1. SrCaSF2 (I4mm), 1 + 1 superlattice: r²SCAN+D4 mean electron mass 0.77 electron masses
2. Mg2Zn3O5 (I-4m2): BLYP (remark: doubtful: it includes the strain energy of another functional's geometry) energy of formation -2.03 eV per atom
3. LiCaN (P42/mmc): DFT (PBEsol) bulk modulus 69 GPa
4. BaVO2H (P4/mmm): WC net moment 0.39 μB per atom
5. NiAgCu2 (P2/m): DFT (PBEsol) resistivity at 300 K 3.4 μΩ cm
6. Re4CoNiSn6 (Immm): DFT (r2SCAN) volume 19.3 Å³ per atom
7. Ca3GeF2 (Cmcm): DFT (PBEsol) (remark: doubtful) mean electron mass 0.18 electron masses
8. Ca3WO6 (C2/m), -1.5% uniaxial strain along [100]: hybrid DFT (HSE06) computed smallest direct gap 4.647 eV
9. LiN3 (R-3m): hybrid DFT (HSE06) computed smallest direct gap 5.683 eV
10. Rb2VF4 (I4/mmm), +1% biaxial strain in the (001) plane, other dimensions held: DFT (LDA) computed band gap 0.50 eV
11. Mg2Ni4AsP3 (Amm2): DFT (r2SCAN) volume 13.7 Å³ per atom
12. CrCu3As2 (P-4m2): DFT (PBEsol) net moment 0.28 μB per atom